Relaxed structures from a DFT study of Si on C's site at the C core of the basal 90° Shockley partial in SiC (P63mc)

They can include metastable forms and reference structures, such as a clean host or a free molecule. Learned potentials proposed many of the starting structures, and made any amorphous part.

The defect in the dipole's cell (C447Si449), relaxed in r2SCAN:
896
Lattice="19.5304 -20.1947 -1.4829 17.7455 20.1947 1.5496 0 0 12.3107" pbc="T T T"
Si 5.324 -2.258 -0.085
C 19.098 -17.969 -0.035
Si 20.895 -17.342 -0.035
C 15.687 -15.425 -0.015
C 20.98 -15.448 -0.011
Si 17.46 -14.801 -0.01
Si 22.771 -14.819 -0.004
C 17.498 -12.908 0.012
C 22.812 -12.914 0.022
Si 15.736 -12.277 0.014
Si 21.039 -12.282 0.02
Si 26.386 -12.305 0.046
C 10.429 -10.421 0.025
C 15.736 -10.398 0.033
C 21.051 -10.387 0.04
Si 13.964 -9.783 0.034
Si 19.271 -9.759 0.04
Si 24.618 -9.742 0.049
C 8.648 -7.961 0.009
Si 10.423 -7.37 0.043
C 31.812 -5.316 0.027
Si 6.923 -4.893 -0.008
Si 28.18 -4.574 0.036
C 6.984 -3.036 -0.034
C 33.734 -2.812 -0.008
C 28.17 -2.601 0.001
Si 31.966 -2.15 -0.023
C 26.398 -10.389 0.051
C 13.944 -7.905 0.053
C 19.251 -7.863 0.06
C 24.616 -7.826 0.064
C 29.973 -7.822 0.051
Si 15.698 -7.261 0.061
Si 21.023 -7.229 0.066
Si 26.4 -7.173 0.066
C 10.417 -5.524 0.07
C 15.649 -5.378 0.085
C 20.97 -5.338 0.087
C 26.384 -5.253 0.08
Si 12.142 -4.827 0.084
Si 17.397 -4.729 0.09
Si 22.739 -4.691 0.095
C 12.088 -2.939 0.128
C 17.286 -2.837 0.115
C 22.624 -2.798 0.125
Si 15.493 -2.221 0.125
Si 20.798 -2.187 0.119
Si 26.227 -2.075 0.132
C 20.582 -0.304 0.138
Si 18.778 0.322 0.128
Si 10.32 -2.426 0.153
C 15.279 -0.335 0.156
Si 13.46 0.279 0.205
Si 24.05 0.369 0.195
C 25.844 -0.22 0.301
C 9.892 -0.589 0.429
C 8.299 -0.555 1.14
C 29.62 -0.195 1.301
C 2.905 -0.315 1.425
Si 4.717 0.303 1.392
Si 31.409 0.385 1.423
C 4.921 2.198 1.442
Si 18.24 -17.332 1.505
C 23.648 -15.459 1.534
C 18.325 -15.44 1.526
Si 14.832 -14.778 1.527
Si 20.105 -14.808 1.531
C 14.857 -12.896 1.549
Si 7.769 -7.365 1.546
C 7.782 -5.514 1.535
C 4.426 -2.879 1.459
C 30.998 -2.759 1.529
Si 7.885 -2.395 1.456
Si 2.703 -2.214 1.458
Si 34.666 -2.185 1.525
Si 29.209 -2.051 1.499
C 34.875 -0.292 1.488
Si 36.677 0.334 1.5
C 31.585 2.274 1.497
Si 6.754 2.818 1.468
Si 33.358 2.881 1.51
Si 28.166 3.019 1.525
C 6.806 4.712 1.508
C 28.179 4.866 1.541
Si 29.948 5.448 1.538
C 12.206 9.78 1.55
Si 10.429 10.442 1.543
C 15.799 12.309 1.53
C 21.095 12.276 1.536
Si 17.583 12.931 1.528
Si 22.866 12.874 1.539
Si 12.242 12.976 1.528
C 22.897 14.746 1.517
C 17.642 14.824 1.507
Si 14.098 15.485 1.503
Si 19.433 15.451 1.503
C 19.551 17.349 1.472
Si 17.807 17.995 1.471
C 20.149 -12.91 1.554
C 25.482 -12.927 1.579
Si 13.092 -12.275 1.551
Si 18.381 -12.282 1.555
Si 23.707 -12.284 1.567
C 13.089 -10.41 1.568
C 18.388 -10.393 1.575
C 23.723 -10.381 1.583
Si 11.314 -9.813 1.568
Si 16.613 -9.766 1.576
Si 21.94 -9.749 1.583
Si 27.291 -9.74 1.593
C 11.305 -7.953 1.581
C 16.59 -7.877 1.596
C 21.928 -7.847 1.601
C 27.296 -7.814 1.601
Si 13.056 -7.302 1.593
Si 18.353 -7.243 1.602
Si 23.707 -7.206 1.607
Si 29.08 -7.168 1.589
C 13.023 -5.429 1.619
C 18.299 -5.355 1.625
C 23.667 -5.308 1.627
C 29.093 -5.234 1.576
Si 9.542 -4.928 1.605
Si 14.756 -4.755 1.628
Si 20.057 -4.713 1.631
Si 30.924 -4.659 1.563
Si 25.447 -4.643 1.631
C 10.505 2.083 1.643
C 15.943 2.202 1.648
C 21.252 2.229 1.645
C 26.431 2.388 1.639
Si 12.303 2.768 1.643
Si 17.705 2.837 1.639
Si 22.989 2.876 1.645
C 12.235 4.672 1.601
C 17.616 4.726 1.61
C 22.922 4.759 1.611
Si 8.622 5.298 1.561
Si 14.02 5.331 1.601
Si 19.38 5.364 1.607
Si 24.664 5.428 1.597
C 8.634 7.228 1.554
C 13.991 7.239 1.578
C 19.339 7.256 1.584
C 24.643 7.298 1.579
C 29.954 7.317 1.559
Si 12.203 7.866 1.568
Si 17.559 7.879 1.578
Si 22.869 7.89 1.58
Si 28.18 7.917 1.563
C 17.55 9.77 1.557
C 22.855 9.762 1.564
Si 15.776 10.407 1.551
Si 21.086 10.391 1.557
Si 26.397 10.373 1.568
C 9.554 -3.094 1.667
C 14.657 -2.861 1.658
C 19.94 -2.821 1.655
C 25.354 -2.744 1.668
Si 12.872 -2.263 1.676
Si 18.133 -2.202 1.655
Si 23.49 -2.156 1.668
C 17.932 -0.316 1.67
C 23.223 -0.279 1.72
Si 16.122 0.309 1.683
Si 21.424 0.338 1.681
C 12.582 -0.379 1.755
Si 10.702 0.18 1.874
Si 26.625 0.544 1.883
Si 7.486 0.215 2.76
Si 28.832 0.547 2.805
C 5.609 -0.356 2.884
C 19.095 -17.968 3.043
Si 20.89 -17.34 3.043
C 7.008 -2.982 3.006
Si 5.328 -2.255 2.982
C 32.234 -0.263 2.976
Si 2.054 0.325 2.966
Si 34.031 0.349 3.021
C 7.675 2.118 2.974
C 2.229 2.218 2.985
C 34.202 2.239 3.047
C 29.008 2.393 3.042
Si 4.04 2.839 2.983
Si 30.766 2.942 3.044
Si 5.919 5.357 3.04
C 14.974 14.841 3.046
C 20.285 14.804 3.048
Si 22.065 15.417 3.047
Si 16.776 15.465 3.042
C 16.892 17.363 3.015
C 15.687 -15.426 3.063
C 20.976 -15.446 3.067
Si 17.46 -14.801 3.069
Si 22.767 -14.816 3.074
C 17.498 -12.908 3.09
C 22.809 -12.912 3.1
Si 15.736 -12.277 3.091
Si 21.037 -12.281 3.098
Si 26.386 -12.3 3.122
C 10.43 -10.421 3.103
C 15.736 -10.398 3.11
C 21.05 -10.386 3.117
C 26.399 -10.386 3.129
Si 13.964 -9.782 3.111
Si 19.271 -9.758 3.118
Si 24.618 -9.74 3.127
C 8.651 -7.961 3.089
C 13.944 -7.904 3.129
C 19.251 -7.862 3.138
C 24.616 -7.825 3.142
C 29.973 -7.822 3.129
Si 10.422 -7.362 3.118
Si 15.698 -7.26 3.137
Si 21.023 -7.228 3.143
Si 26.4 -7.173 3.144
C 10.415 -5.512 3.142
C 31.812 -5.316 3.105
Si 6.934 -4.857 3.053
Si 28.18 -4.573 3.114
C 33.733 -2.812 3.07
C 28.17 -2.601 3.079
Si 31.966 -2.15 3.054
Si 9.541 2.696 3.137
C 9.525 4.631 3.116
C 14.936 4.71 3.146
C 25.546 4.83 3.136
C 30.812 4.814 3.072
Si 11.319 5.298 3.131
Si 16.71 5.353 3.144
Si 22.031 5.38 3.146
Si 27.301 5.463 3.091
C 11.309 7.222 3.109
C 16.671 7.251 3.12
C 21.996 7.265 3.123
C 27.295 7.323 3.101
Si 9.53 7.871 3.093
Si 14.884 7.872 3.113
Si 20.22 7.881 3.12
Si 25.52 7.908 3.114
C 9.536 9.793 3.082
C 14.882 9.772 3.093
C 20.206 9.764 3.1
C 25.511 9.768 3.108
Si 13.105 10.417 3.086
Si 18.437 10.402 3.093
Si 23.737 10.38 3.101
C 13.126 12.329 3.069
C 18.455 12.298 3.071
C 23.738 12.252 3.083
Si 14.919 12.944 3.066
Si 20.232 12.915 3.071
C 15.648 -5.377 3.161
C 20.971 -5.337 3.165
C 26.384 -5.253 3.158
Si 12.142 -4.823 3.161
Si 17.396 -4.728 3.167
Si 22.74 -4.691 3.172
C 12.088 -2.937 3.206
C 17.283 -2.836 3.19
C 22.625 -2.798 3.203
Si 10.324 -2.411 3.232
Si 15.488 -2.22 3.199
Si 20.799 -2.187 3.196
Si 26.227 -2.075 3.21
C 15.264 -0.334 3.225
C 20.585 -0.303 3.216
Si 18.781 0.323 3.205
C 13.248 2.17 3.193
C 18.61 2.215 3.181
C 23.868 2.259 3.191
Si 15.022 2.817 3.18
Si 20.36 2.851 3.179
Si 25.571 2.969 3.175
C 20.277 4.737 3.151
Si 13.433 0.277 3.267
Si 24.05 0.369 3.273
C 25.844 -0.22 3.379
C 9.906 -0.575 3.519
C 8.32 -0.557 4.165
C 29.62 -0.195 4.379
Si 4.746 0.299 4.446
C 4.432 -2.876 4.531
Si 7.892 -2.39 4.527
Si 2.708 -2.214 4.532
C 2.92 -0.316 4.49
Si 31.409 0.385 4.502
C 4.928 2.192 4.509
Si 6.768 2.784 4.515
C 17.993 19.892 4.524
Si 18.24 -17.332 4.584
C 23.649 -15.459 4.606
C 18.325 -15.44 4.605
Si 14.832 -14.778 4.605
Si 20.105 -14.808 4.61
C 14.857 -12.896 4.627
C 20.149 -12.91 4.633
C 25.482 -12.927 4.65
Si 13.091 -12.275 4.629
Si 18.381 -12.282 4.633
Si 23.707 -12.284 4.643
C 13.089 -10.409 4.645
Si 11.314 -9.811 4.645
Si 7.768 -7.355 4.619
C 7.781 -5.498 4.604
Si 30.924 -4.659 4.641
C 30.998 -2.759 4.607
Si 34.665 -2.186 4.603
Si 29.208 -2.051 4.577
C 34.871 -0.292 4.566
Si 36.67 0.335 4.578
C 31.585 2.273 4.575
Si 33.358 2.881 4.588
Si 28.166 3.019 4.603
C 6.812 4.692 4.57
C 28.179 4.866 4.619
Si 8.622 5.294 4.636
Si 29.948 5.448 4.616
C 8.633 7.227 4.631
C 29.954 7.317 4.637
Si 12.204 7.866 4.646
Si 28.18 7.917 4.641
C 12.206 9.78 4.627
C 17.55 9.77 4.635
C 22.855 9.762 4.643
Si 10.429 10.442 4.62
Si 15.776 10.407 4.628
Si 21.088 10.394 4.635
Si 26.398 10.373 4.647
C 15.799 12.309 4.608
C 21.099 12.281 4.614
Si 17.583 12.93 4.606
Si 22.871 12.883 4.616
Si 12.242 12.976 4.606
C 17.641 14.823 4.585
C 22.907 14.76 4.594
Si 14.098 15.485 4.581
Si 19.431 15.45 4.582
C 19.547 17.348 4.552
Si 17.804 17.995 4.55
C 18.388 -10.393 4.653
C 23.723 -10.381 4.661
Si 16.613 -9.766 4.653
Si 21.94 -9.749 4.661
Si 27.291 -9.74 4.671
C 11.305 -7.949 4.656
C 16.59 -7.877 4.673
C 21.928 -7.847 4.679
C 27.296 -7.814 4.679
Si 13.057 -7.301 4.67
Si 18.353 -7.243 4.679
Si 23.707 -7.206 4.684
Si 29.08 -7.167 4.667
C 13.023 -5.428 4.695
C 18.299 -5.355 4.701
C 23.667 -5.308 4.705
C 29.093 -5.234 4.654
Si 9.544 -4.919 4.681
Si 14.757 -4.755 4.704
Si 20.057 -4.713 4.708
Si 25.447 -4.643 4.708
C 9.561 -3.087 4.744
C 14.659 -2.862 4.735
C 19.94 -2.821 4.731
C 25.353 -2.745 4.746
Si 18.134 -2.202 4.73
Si 23.49 -2.156 4.746
C 17.932 -0.317 4.742
C 10.512 2.087 4.718
C 15.943 2.202 4.723
C 21.251 2.229 4.723
C 26.431 2.388 4.716
Si 12.307 2.769 4.719
Si 17.705 2.837 4.715
Si 22.989 2.876 4.723
C 12.237 4.673 4.678
C 17.616 4.726 4.688
C 22.922 4.759 4.689
Si 14.021 5.332 4.679
Si 19.381 5.364 4.685
Si 24.664 5.428 4.674
C 13.991 7.24 4.655
C 19.339 7.256 4.662
C 24.643 7.297 4.656
Si 17.559 7.879 4.656
Si 22.869 7.891 4.658
Si 12.875 -2.263 4.753
C 12.59 -0.379 4.832
C 23.223 -0.279 4.799
Si 16.121 0.308 4.751
Si 21.424 0.338 4.759
Si 10.714 0.184 4.957
Si 26.625 0.543 4.961
Si 7.487 0.216 5.779
Si 28.832 0.547 5.883
C 5.61 -0.356 5.953
Si 2.054 0.325 6.032
C 7.678 2.119 6.036
C 19.098 -17.969 6.12
Si 20.895 -17.342 6.12
C 15.687 -15.425 6.14
C 20.98 -15.448 6.144
Si 17.46 -14.801 6.147
Si 6.935 -4.855 6.127
C 7.012 -2.981 6.079
C 33.733 -2.812 6.148
Si 5.332 -2.255 6.057
Si 31.966 -2.15 6.132
C 32.234 -0.263 6.055
Si 34.031 0.349 6.1
C 2.23 2.218 6.058
C 34.202 2.239 6.126
C 29.008 2.393 6.12
Si 4.043 2.838 6.051
Si 30.766 2.942 6.122
C 30.812 4.814 6.15
Si 5.919 5.357 6.104
C 13.126 12.329 6.147
C 18.456 12.298 6.149
Si 14.919 12.944 6.143
Si 20.233 12.916 6.148
C 14.974 14.84 6.123
C 20.287 14.806 6.125
Si 22.068 15.42 6.123
Si 16.775 15.464 6.119
C 16.889 17.362 6.093
Si 22.771 -14.82 6.151
C 17.498 -12.908 6.168
C 22.812 -12.914 6.177
Si 15.736 -12.277 6.169
Si 21.039 -12.282 6.176
Si 26.386 -12.305 6.199
C 10.429 -10.421 6.179
C 15.737 -10.398 6.188
C 21.051 -10.387 6.195
C 26.398 -10.389 6.206
Si 13.964 -9.782 6.188
Si 19.271 -9.759 6.196
Si 24.618 -9.742 6.204
C 8.651 -7.959 6.162
C 13.945 -7.905 6.205
C 19.251 -7.863 6.215
C 24.616 -7.826 6.22
C 29.973 -7.822 6.207
Si 10.422 -7.361 6.194
Si 15.699 -7.261 6.214
Si 21.023 -7.228 6.221
Si 26.4 -7.173 6.221
C 10.416 -5.51 6.218
C 15.65 -5.378 6.237
C 20.97 -5.338 6.242
C 26.384 -5.253 6.236
C 31.812 -5.316 6.182
Si 12.144 -4.823 6.238
Si 17.397 -4.729 6.244
Si 28.18 -4.574 6.191
C 28.17 -2.601 6.156
Si 9.547 2.694 6.209
C 9.526 4.631 6.192
C 14.938 4.711 6.224
C 20.277 4.736 6.228
C 25.546 4.83 6.214
Si 11.32 5.299 6.207
Si 16.711 5.353 6.221
Si 22.031 5.38 6.223
Si 27.301 5.463 6.169
C 11.309 7.223 6.186
C 16.671 7.252 6.198
C 21.996 7.265 6.201
C 27.295 7.323 6.178
Si 9.53 7.871 6.17
Si 14.885 7.873 6.191
Si 20.22 7.882 6.197
Si 25.519 7.908 6.191
C 9.537 9.794 6.16
C 14.882 9.772 6.17
C 20.207 9.765 6.177
C 25.511 9.767 6.186
Si 13.105 10.417 6.164
Si 18.437 10.402 6.17
Si 23.738 10.382 6.178
C 23.74 12.255 6.16
Si 22.739 -4.691 6.25
C 12.093 -2.938 6.283
C 17.288 -2.837 6.266
C 22.624 -2.798 6.28
Si 10.33 -2.406 6.309
Si 15.495 -2.221 6.273
Si 20.798 -2.187 6.274
Si 26.227 -2.075 6.288
C 15.28 -0.335 6.295
C 20.582 -0.304 6.293
Si 13.462 0.277 6.332
Si 18.777 0.322 6.281
C 13.254 2.171 6.268
C 18.608 2.214 6.259
C 23.868 2.259 6.269
Si 15.025 2.819 6.256
Si 20.359 2.85 6.257
Si 25.571 2.969 6.253
Si 24.05 0.369 6.351
C 25.844 -0.22 6.457
C 9.915 -0.565 6.591
C 8.325 -0.561 7.169
C 29.62 -0.195 7.457
Si 4.72 0.301 7.505
C 4.429 -2.878 7.604
Si 7.896 -2.386 7.604
Si 2.705 -2.213 7.605
C 2.904 -0.316 7.558
C 34.875 -0.292 7.643
Si 31.409 0.385 7.58
C 4.925 2.197 7.579
Si 6.76 2.817 7.57
C 6.807 4.714 7.633
C 19.547 17.348 7.626
Si 17.804 17.996 7.625
C 17.993 19.892 7.596
Si 18.241 -17.332 7.662
C 23.653 -15.464 7.686
C 18.326 -15.44 7.682
Si 14.832 -14.778 7.683
Si 20.107 -14.81 7.687
C 14.857 -12.896 7.705
C 20.149 -12.911 7.71
C 25.485 -12.933 7.731
Si 13.092 -12.275 7.706
Si 18.382 -12.282 7.711
Si 23.709 -12.287 7.722
C 13.089 -10.41 7.723
C 18.388 -10.393 7.73
C 23.724 -10.383 7.738
Si 11.314 -9.813 7.72
Si 16.613 -9.766 7.731
Si 21.941 -9.751 7.738
Si 27.291 -9.741 7.749
C 11.306 -7.953 7.73
Si 7.77 -7.36 7.694
Si 13.058 -7.304 7.745
Si 29.08 -7.168 7.745
C 7.785 -5.507 7.674
C 29.093 -5.234 7.732
Si 30.924 -4.659 7.718
C 30.998 -2.759 7.685
Si 34.667 -2.185 7.681
Si 29.208 -2.051 7.655
Si 36.677 0.334 7.655
C 31.585 2.274 7.653
Si 33.358 2.881 7.667
Si 28.166 3.019 7.68
C 28.179 4.866 7.696
Si 8.623 5.298 7.71
Si 29.948 5.448 7.694
C 8.635 7.228 7.708
C 13.992 7.241 7.733
C 19.339 7.256 7.739
C 24.643 7.298 7.734
C 29.954 7.317 7.714
Si 12.204 7.866 7.723
Si 17.559 7.879 7.734
Si 22.869 7.891 7.736
Si 28.18 7.917 7.718
C 12.206 9.78 7.705
C 17.55 9.77 7.713
C 22.856 9.763 7.719
Si 10.429 10.442 7.698
Si 15.776 10.407 7.706
Si 21.088 10.394 7.713
Si 26.398 10.374 7.722
C 15.799 12.309 7.685
C 21.099 12.281 7.691
Si 17.583 12.93 7.683
Si 22.872 12.884 7.693
Si 12.242 12.976 7.683
C 17.642 14.823 7.662
C 22.908 14.76 7.67
Si 14.098 15.485 7.659
Si 19.431 15.45 7.658
C 16.59 -7.877 7.751
C 21.928 -7.848 7.757
C 27.296 -7.814 7.756
Si 18.353 -7.243 7.757
Si 23.707 -7.206 7.762
C 13.028 -5.433 7.769
C 18.299 -5.356 7.779
C 23.667 -5.308 7.783
Si 9.546 -4.919 7.758
Si 14.76 -4.757 7.781
Si 20.057 -4.713 7.786
Si 25.446 -4.643 7.786
C 9.566 -3.084 7.823
C 14.67 -2.865 7.81
C 19.94 -2.821 7.81
C 25.353 -2.745 7.824
Si 12.891 -2.268 7.827
Si 18.133 -2.203 7.808
Si 23.49 -2.156 7.824
C 17.931 -0.317 7.822
Si 16.12 0.307 7.831
Si 21.423 0.338 7.836
C 10.523 2.083 7.792
C 15.942 2.201 7.802
C 21.251 2.228 7.801
C 26.431 2.388 7.794
Si 12.312 2.773 7.795
Si 17.704 2.837 7.794
Si 22.988 2.875 7.801
C 12.24 4.676 7.756
C 17.616 4.725 7.765
C 22.922 4.759 7.766
Si 14.023 5.333 7.756
Si 19.38 5.364 7.762
Si 24.664 5.428 7.752
C 12.639 -0.381 7.885
C 23.222 -0.279 7.876
Si 10.801 0.182 7.999
Si 26.625 0.544 8.039
Si 7.374 0.315 8.686
C 5.563 -0.356 9.009
Si 28.832 0.547 8.961
C 6.993 -3.019 9.136
Si 5.329 -2.26 9.128
C 32.235 -0.263 9.132
Si 2.063 0.322 9.114
C 2.235 2.215 9.137
C 7.661 2.186 9.085
Si 4.049 2.833 9.131
C 19.099 -17.969 9.198
Si 20.897 -17.343 9.198
C 15.688 -15.425 9.218
C 20.981 -15.448 9.222
Si 17.461 -14.801 9.224
Si 22.773 -14.821 9.229
C 17.498 -12.908 9.245
Si 15.736 -12.277 9.247
C 8.65 -7.959 9.24
Si 6.925 -4.881 9.191
C 33.734 -2.812 9.226
C 28.17 -2.601 9.234
Si 31.966 -2.15 9.21
Si 34.032 0.349 9.177
C 34.203 2.239 9.203
C 29.008 2.393 9.197
Si 30.766 2.942 9.199
C 30.812 4.815 9.227
Si 5.924 5.348 9.185
Si 27.301 5.463 9.246
Si 9.53 7.871 9.248
C 9.537 9.793 9.237
C 14.882 9.773 9.248
Si 13.105 10.418 9.241
Si 18.437 10.402 9.248
C 13.126 12.329 9.225
C 18.456 12.298 9.226
C 23.74 12.254 9.237
Si 14.919 12.944 9.221
Si 20.232 12.916 9.225
C 14.974 14.841 9.201
C 20.285 14.805 9.202
Si 22.066 15.418 9.198
Si 16.777 15.465 9.197
C 16.892 17.363 9.171
C 22.812 -12.916 9.255
Si 21.039 -12.283 9.253
Si 26.387 -12.306 9.277
C 10.43 -10.421 9.257
C 15.736 -10.398 9.266
C 21.051 -10.388 9.273
C 26.399 -10.39 9.284
Si 13.964 -9.783 9.266
Si 19.272 -9.759 9.273
Si 24.618 -9.742 9.282
C 13.943 -7.905 9.284
C 19.251 -7.863 9.293
C 24.616 -7.826 9.297
C 29.973 -7.822 9.284
Si 10.424 -7.368 9.268
Si 15.698 -7.262 9.293
Si 21.023 -7.229 9.299
Si 26.399 -7.174 9.299
C 10.422 -5.522 9.288
C 15.649 -5.379 9.317
C 20.97 -5.338 9.32
C 26.384 -5.254 9.314
C 31.812 -5.316 9.26
Si 12.153 -4.832 9.314
Si 17.397 -4.729 9.323
Si 22.739 -4.691 9.328
Si 28.18 -4.574 9.269
C 17.287 -2.837 9.346
C 13.249 2.169 9.35
C 18.608 2.214 9.337
C 23.868 2.259 9.346
Si 9.544 2.699 9.275
Si 15.024 2.818 9.336
Si 20.359 2.85 9.335
Si 25.57 2.969 9.331
C 9.527 4.633 9.268
C 14.937 4.71 9.302
C 20.277 4.736 9.306
C 25.546 4.83 9.292
Si 11.321 5.301 9.284
Si 16.711 5.353 9.299
Si 22.031 5.38 9.301
C 11.31 7.224 9.264
C 16.671 7.251 9.275
C 21.995 7.265 9.278
C 27.295 7.323 9.256
Si 14.885 7.873 9.269
Si 20.219 7.881 9.274
Si 25.52 7.908 9.269
C 20.206 9.764 9.254
C 25.511 9.768 9.262
Si 23.738 10.381 9.255
C 12.117 -2.956 9.357
C 22.624 -2.798 9.358
Si 10.362 -2.424 9.382
Si 15.494 -2.223 9.354
Si 20.798 -2.187 9.352
Si 26.227 -2.075 9.365
C 15.276 -0.337 9.381
C 20.582 -0.304 9.371
Si 13.457 0.275 9.419
Si 18.777 0.322 9.36
Si 24.049 0.369 9.429
C 25.843 -0.22 9.534
C 10.156 -0.575 9.585
Si 8.432 -0.474 10.339
C 29.621 -0.195 10.535
C 2.923 -0.317 10.645
Si 4.749 0.297 10.604
Si 18.241 -17.332 10.739
C 4.437 -2.875 10.688
Si 7.852 -2.569 10.722
Si 2.711 -2.214 10.687
Si 29.209 -2.051 10.733
C 34.876 -0.292 10.721
Si 36.678 0.334 10.733
Si 31.41 0.385 10.657
C 4.932 2.189 10.664
C 31.585 2.274 10.73
Si 6.766 2.789 10.672
Si 33.358 2.881 10.744
C 6.814 4.694 10.725
C 22.899 14.75 10.747
C 17.643 14.824 10.74
Si 14.098 15.485 10.736
Si 19.433 15.451 10.736
C 19.552 17.349 10.705
Si 17.807 17.995 10.704
C 17.999 19.892 10.677
C 23.653 -15.464 10.764
C 18.326 -15.44 10.759
Si 14.832 -14.778 10.76
Si 20.107 -14.81 10.764
C 14.857 -12.896 10.782
C 20.149 -12.911 10.787
C 25.485 -12.933 10.809
Si 13.092 -12.275 10.784
Si 18.381 -12.282 10.788
Si 23.709 -12.287 10.8
C 13.089 -10.409 10.801
C 18.388 -10.393 10.808
C 23.724 -10.383 10.816
Si 11.314 -9.812 10.8
Si 16.613 -9.766 10.809
Si 21.941 -9.751 10.816
Si 27.291 -9.741 10.827
C 11.304 -7.952 10.811
C 16.59 -7.877 10.829
C 21.928 -7.848 10.835
C 27.296 -7.814 10.834
Si 7.767 -7.361 10.774
Si 13.057 -7.305 10.827
Si 18.353 -7.243 10.835
Si 23.707 -7.206 10.84
Si 29.08 -7.168 10.822
C 7.779 -5.504 10.76
C 29.093 -5.234 10.81
Si 9.559 -4.95 10.834
Si 30.924 -4.659 10.796
C 30.998 -2.759 10.762
Si 34.667 -2.186 10.758
Si 28.166 3.019 10.758
C 12.237 4.676 10.834
C 17.616 4.725 10.843
C 22.922 4.759 10.844
C 28.179 4.866 10.774
Si 8.624 5.294 10.79
Si 14.022 5.333 10.834
Si 19.38 5.364 10.84
Si 24.664 5.428 10.83
Si 29.948 5.449 10.771
C 8.635 7.226 10.786
C 13.992 7.24 10.81
C 19.339 7.256 10.816
C 24.643 7.298 10.811
C 29.954 7.317 10.792
Si 12.204 7.866 10.801
Si 17.559 7.879 10.811
Si 22.869 7.891 10.813
Si 28.18 7.917 10.796
C 12.206 9.78 10.783
C 17.55 9.77 10.79
C 22.855 9.762 10.797
Si 10.429 10.442 10.776
Si 15.776 10.407 10.784
Si 21.087 10.392 10.79
Si 26.398 10.374 10.8
C 15.799 12.309 10.763
C 21.096 12.277 10.769
Si 17.583 12.931 10.761
Si 22.867 12.877 10.771
Si 12.242 12.976 10.761
C 13.025 -5.433 10.854
C 18.298 -5.356 10.858
C 23.667 -5.308 10.86
Si 14.759 -4.757 10.861
Si 20.057 -4.713 10.864
Si 25.446 -4.643 10.864
C 9.587 -3.128 10.891
C 14.667 -2.865 10.894
C 19.94 -2.821 10.888
C 25.353 -2.745 10.901
Si 12.886 -2.271 10.911
Si 18.133 -2.203 10.888
Si 23.49 -2.156 10.902
C 17.93 -0.317 10.901
Si 16.12 0.308 10.914
Si 21.423 0.338 10.914
C 10.508 2.088 10.878
C 15.942 2.201 10.881
C 21.251 2.229 10.879
C 26.431 2.388 10.872
Si 12.308 2.775 10.876
Si 17.704 2.836 10.872
Si 22.988 2.875 10.878
C 12.64 -0.381 11.006
C 23.222 -0.279 10.954
Si 10.798 0.198 11.1
Si 26.625 0.544 11.116
Si 28.832 0.547 12.038
Si 7.369 0.313 12.147
C 5.561 -0.351 12.151
C 32.235 -0.263 12.209
Si 2.063 0.322 12.194
C 2.235 2.215 12.216
Si 4.048 2.833 12.214
C 16.892 17.363 12.248
Si 34.032 0.349 12.254
C 7.644 2.183 12.254
C 34.203 2.239 12.28
C 29.008 2.393 12.275
Si 30.766 2.942 12.277
C 9.524 4.634 12.349
C 30.812 4.815 12.305
Si 5.924 5.348 12.268
Si 27.301 5.463 12.324
C 11.309 7.223 12.342
C 27.295 7.323 12.333
Si 9.53 7.871 12.326
Si 14.885 7.873 12.347
Si 25.52 7.908 12.346
C 9.536 9.793 12.315
C 14.882 9.772 12.326
C 20.206 9.763 12.332
C 25.511 9.767 12.34
Si 13.105 10.417 12.319
Si 18.437 10.402 12.326
Si 23.737 10.379 12.333
C 13.126 12.329 12.302
C 18.456 12.298 12.304
C 23.738 12.251 12.315
Si 14.919 12.944 12.299
Si 20.232 12.915 12.303
C 14.975 14.841 12.279
C 20.287 14.806 12.28
Si 22.069 15.417 12.279
Si 16.777 15.465 12.275
C 13.25 2.171 12.43
C 18.608 2.214 12.415
C 23.868 2.259 12.424
Si 9.534 2.7 12.377
Si 15.024 2.819 12.414
Si 20.359 2.85 12.412
Si 25.571 2.969 12.408
C 14.937 4.71 12.38
C 20.277 4.736 12.384
C 25.546 4.83 12.369
Si 11.318 5.3 12.364
Si 16.711 5.353 12.377
Si 22.031 5.38 12.379
C 16.671 7.251 12.353
C 21.996 7.265 12.356
Si 20.219 7.88 12.352
C 17.999 19.892 13.754
